| Compound | Symmetry | Theory | Calculated band gap [eV] |
|---|---|---|---|
| MgS₂ | Pnnm | HISS+SOC | 3.7 |